DFT results

PBEsol on HSE06 geometries gives a Zn dopant on a Ti site (Zn_Ti) in antiferrodistortive SrTiO₃ (charge -1, spin 1/2, about C1 symmetry, nucleus: Sr with 12 O at 2.51 to 2.97 Å, 2.51 Å from the atom with the most spin) (remark: this charge is never the stable one; some of the distortion may be the host's own) a ⁸⁷Sr quadrupolar coupling constant C_Q of -23.7 MHz and a spin-up minus spin-down electron count in the atom's Voronoi cell of -0.002 electrons. r2SCAN on HSE06 geometries predicts that Sr on Hf's site next to Sr on Hf's site in HfO2 in Pca21 (charge -1, spin 1/2, about C1 symmetry, nucleus: Sr with 8 O at 2.33 to 2.96 Å, part of the defect, 2.33 Å from the atom with the most spin) (remark: the electron may be partly the host's own) has a ⁸⁷Sr quadrupolar coupling constant C_Q of -84.9 MHz and a spin-up minus spin-down electron count in the atom's Voronoi cell of 0.022 electrons.